Computed values

Q: What does GW (G0W0 from PBE) give for NaMgAs in P4/nmm, no. 129 (-2.25% biaxial strain in the (001) plane)?
A: The calculated lowest direct band-gap energy E<sub>dir</sub> is 1.773 eV.

Q: What does revTPSS give for TaSbO<sub>5</sub> in I4mm, no. 107 (remark: doubtful: it includes the strain energy of another functional's geometry)?
A: The E<sub>f</sub> is -1.84 eV per atom.

Task: estimate the HSE06@PBE result for KInP2S7 in C2 (-2.25% biaxial strain in the (001) plane, other dimensions held).
Answer: calculated band gap 3.05 eV

Task: estimate the GFN1-xTB (tight binding) result for ordered Ge<sub>0.25</sub>Si<sub>0.75</sub> in R3m, no. 160 (-1.2% biaxial strain in the (0001) plane).
Answer: mean atomic volume 22.2 Å³ per atom